1. α-quartz silicon dioxide, As<sub>Si</sub>-S<sub>O</sub> complex, charge 0, spin 1/2, about C1 symmetry, nucleus: S with 1 Si at 2.07 Å and 1 As at 2.34 Å, part of the defect and with the most spin: DD-PBE0 on HSE06 geometries (remark: the isotropic part lacks core polarization) isotropic ³³S hyperfine coupling a 20.0 MHz, axial ³³S hyperfine coupling b (A∥ = a + 2b) 50.8 MHz